{"formula": "pristine (110) face of NiAl", "case": "ordered monolayer of the phosphonic acid C6H7O3P (R-PO(OH)2 → RPO3H* + ½ H2, R = phenyl), molecular coverage 3.46 nm⁻², 2 per periodic cell", "xc": "rev-vdW-DF2", "remark": "this kind of calculation missed its lab check; such changes were mostly too negative", "ΔWF upon coating [eV]": -1.89}
{"formula": "beta-Si3N4", "case": "aluminum–hydrogen complex (Al_Si–H_i), total spin moment of 1 μB in the -1 charge state and 0 μB in the -2 charge state", "xc": "HSE", "remark": "one charge is never the lowest (negative U); it has rearranged away from the named sites; the pair isn't bound at some charges; such values missed their lab check", "energy released on relaxing charge state -1 from the equilibrium geometry of charge state -2 to its own [eV]": 2.04, "energy released on relaxing charge state -2 from the equilibrium geometry of charge state -1 to its own [eV]": 1.74}
{"formula": "amorphous In-Ga-Zn oxide (In:Ga:Zn = 4:1:1)", "case": "Ga atom (bonded to 4 O; 2.83 Å from the defect) at interstitial H (charge +1; as a hydroxyl; nearest metals In at 2.5 Å, In at 2.6 Å, In at 2.6 Å, In at 2.7 Å and Ga at 2.8 Å)", "xc": "r²SCAN", "remark": "not checked against measurements; a learned potential made the glass; without the cell's charged background, about 0.2 eV higher per unit of positive charge; with the core hole its sign may differ", "initial-state gallium 1s core-electron binding energy minus its mean value in the film without defects [eV]": -0.12, "initial-state Ga 1s core-level shift (CLS) from the same atom's binding energy in the pristine structure [eV]": 0.10}
{"formula": "entrance-channel complex of the gas-phase SiH2F2 + AlH3 → SiH3F + AlH2F exchange reaction", "case": "S = 0", "xc": "PBE0-D3(BJ)//ωB97X-D3(BJ)", "remark": "not checked against measurements", "H(298 K) − ΣH(free reactants, 298 K) [kJ mol⁻¹]": -39.6}
{"formula": "single Sc_Al defect 1.1 Å beneath the Al-terminated Al3Ta(110) surface", "xc": "r²SCAN+rVV10 on rescaled rev-vdW-DF2 geometries", "remark": "the same calculation in rev-vdW-DF2 missed its lab check on pure metals", "substitutional formation energy E_form (Sc supplied by solid scandium, Al removed to solid aluminum) [eV]": 0.66, "seg. energy (ref. like site at depth 4.0 Å, negative favors this site) [eV]": -0.17}
{"formula": "monoclinic ZrO2", "sg": "#14", "case": "nitrogen–silicon complex (N_O–Si_Zr), charge 0, spin 1/2, on the O site with 4 Zr at a mean 2.21 Å, about C1 symmetry, nucleus: Zr with 6 O at 2.00 to 2.27 Å and 1 N at 2.86 Å, 2.86 Å from the atom with the most spin", "xc": "DD-PBE0 on HSE06 geometries", "remark": "this charge is never the stable one; the isotropic part lacks core polarization", "⁹¹Zr dipolar hyperfine term T (A∥ = a_iso + 2T) [MHz]": -1.36}
{"formula": "the gas-phase protolysis MoO2F2 + CH3CH(CH3)OH → MoO2(CH3CH(CH3)O)F + HF", "xc": "transition-state theory with Eckart tunneling on PBE0-D3(BJ)//ωB97X-D3(BJ)", "remark": "the same calculation in ωB97M-V missed its lab check on rates", "log10 of the bimolecular rate constant in cm³/(molecule·s) at 100 °C (high-pressure limit)": -15.4, "log10 of the bimolecular rate constant in cm³/(molecule·s) at 200 °C (high-pressure limit)": -15.4, "log10 of the bimolecular rate constant in cm³/(molecule·s) at 300 °C (high-pressure limit)": -15.4, "log10 of the bimolecular rate constant in cm³/(molecule·s) at 400 °C (high-pressure limit)": -15.4}
{"formula": "dissociation of adsorbed H2O into adsorbed OH and H on N(CH3)2-precovered Mo(321) (3.6 N(CH3)2 per nm²)", "case": "A = 1.11 nm²", "xc": "r²SCAN+rVV10//rev-vdW-DF2", "remark": "the same calculation in rev-vdW-DF2 missed its lab check on clean surfaces' barriers", "Ea from the adsorbed reactant [eV]": 0.32, "Ea of the reverse step, with the products adsorbed apart as the reference [eV]": 2.41, "change in transition-state energy from the clean surface, with both energies relative to the gas [eV]": 0.28}
{"formula": "amorphous oxide with a metal composition of In:Ga:Zn = 3:1:1", "case": "O atom (bonded to 2 In and 1 Zn; 2.99 Å from the defect) at an O vacancy with one H 4.0 Å away (charge -1; as H on metal; the missing O was bonded to 2 In and 2 Zn; the metals nearest to the vacant site are Ga at 1.6 Å, In at 1.6 Å, Zn at 2.1 Å, Ga at 3.2 Å and Zn at 3.4 Å)", "xc": "r²SCAN", "remark": "not checked against measurements; a learned potential made the glass; it may ionize in a larger cell; metals trap two of the electrons, and in HSE06 such forms are almost never as stable as charge +1; without the cell's charged background, about 0.2 eV higher per unit of positive charge; with the core hole its sign may differ", "initial-state oxygen 1s core-electron binding energy minus its mean value in the film without defects [eV]": -0.55, "initial-state O 1s core-level shift (CLS) from the same atom's binding energy in the pristine structure [eV]": -0.01}
{"formula": "Si(111), with one F on each top Si atom", "case": "surface Si atom (bonded to 3 Si, and to Cl of the adsorbate; 1.6 Å below the adsorbate-free surface's top heavy atom) beside reacted AlMe2Cl (turned into C2H6AlClF (with F from the slab, on Si)), coverage 0.87 per nm²", "xc": "PBEsol ΔSCF on r²SCAN+rVV10 geometries", "remark": "its lab check passed, but had no case like this; an idealized termination; other products may be lower", "BE(Si 2p3/2) relative to E_vac of the surface prior to adsorption (single-line experimental calibration) [eV]": 106.88, "XPS chemical shift of Si 2p3/2 from the substrate component [eV]": 0.82}
{"formula": "zincite (ZnO)", "case": "substitutional gold on the zinc site, ground-state configuration in each charge state", "xc": "r²SCAN", "remark": "not checked against measurements", "algebraically smallest eigenvalue of Pij, the elastic dipole tensor, in the 0 charge state (positive if the crystal expands) [eV]": 4.3, "intermediate principal elastic dipole component, charge 0 (sign convention: positive = expansive) [eV]": 5.4, "maximum eigenvalue of the elastic dipole tensor Pij for q = 0 (positive = expansive) [eV]": 9.8}
{"formula": "amorphous Ga-Zn oxide (Ga:Zn = 2:1)", "case": "Zn atom (bonded to 4 O; 3.69 Å from the defect) at an O vacancy (charge +2; the missing O was bonded to 2 Ga and 2 Zn; nearest metals Ga at 2.1 Å, Zn at 2.2 Å, Ga at 2.4 Å, Ga at 3.5 Å and Zn at 3.5 Å)", "xc": "HSE06 on r²SCAN geometries", "remark": "such values missed their lab check; a learned potential made the glass; includes a lasting rearrangement of the glass", "⁶⁷Zn NQCC (C_Q) [MHz]": 14.9}
{"formula": "RuCp2 adsorbed on bare amorphous HfO2", "case": "coverage 0.84 per nm², intact", "xc": "RPBE-D3//r²SCAN+rVV10", "remark": "not checked against measurements; one small patch, and a learned potential made the glass", "adsorption energy E_ads (negative = exothermic) [eV]": -0.89}
{"formula": "B on Zr's site in amorphous ZrB2", "case": "mean over sites", "xc": "r²SCAN", "remark": "not checked against measurements; a learned potential made the glass", "substitutional formation energy referenced to bulk B and bulk Zr [eV]": 3.52}
{"formula": "post-reaction adduct of the gas-phase exchange reaction HfI4 + Al(N(CH3)2)3 → Hf(N(CH3)2)I3 + Al(N(CH3)2)2I", "case": "S = 0", "xc": "r²SCAN-D4//ωB97X-D3(BJ)", "remark": "not checked against measurements", "H(298 K) − ΣH(free reactants, 298 K) [kJ mol⁻¹]": -165.0}
{"formula": "bare W(100) surface", "case": "one impact of a neutral 25 eV He atom, θ = 0°, trajectory passing 1.21 Å from one outermost W and 1.58 Å from a second outermost W, substrate at 0 K", "xc": "r²SCAN molecular dynamics", "remark": "one trajectory, not a mean", "smallest projectile–W internuclear distance during the collision [Å]": 1.09, "maximum recoil energy Er,max of W slab atoms [eV]": 1.94}